{"compound": "α-Si3N4", "space_group": "P31c", "system": "interstitial B", "method": "r²SCAN", "remark": "the guest may have taken a host atom's site", "boron Bader net charge at a total defect charge of +1 [e]": 2.25}
{"compound": "a-InGaZnO4", "system": "H atom (neighbours In at 1.81 Å (which has 4 O), In at 1.98 Å (3 O); nearest O at 2.94 and 3.11 Å) at an O vacancy holding one H (charge 0; as H on metal; the missing O was bonded to 2 In and 1 Zn; nearest metals In at 1.9 Å, In at 2.2 Å, Zn at 2.4 Å, Ga at 3.4 Å and Ga at 3.6 Å)", "method": "r²SCAN", "remark": "not checked against measurements; a learned potential made the glass; it may ionize in a larger cell; this form is never the stable one in HSE06", "Fermi contact term of the ¹H hyperfine interaction [MHz]": 41.7, "smallest-magnitude principal value of the ¹H hyperfine tensor [MHz]": 33.6, "middle eigenvalue of the ¹H hyperfine matrix (ordered by magnitude) [MHz]": 34.3, "strongest principal hyperfine coupling to the hydrogen-1 nucleus [MHz]": 57.1}